Calculated properties

[HSE06 on r²SCAN geometries] low-density amorphous structure of InGaZnO4 at 5.24 grams per cubic centimetre, O atom (bonded to 2 In and 1 Zn; 3.59 Å from the defect) at interstitial H (charge -1; as a hydroxyl; nearest metals In at 2.4 Å, In at 2.5 Å, Zn at 2.6 Å, Zn at 2.8 Å and Ga at 3.1 Å) (remark: such values missed their lab check; a learned potential made the glass; metals trap two of the electrons, and in HSE06 such forms are almost never as stable as charge +1; includes a lasting rearrangement of the glass): ¹⁷O QCC (C_Q) = 6.13 MHz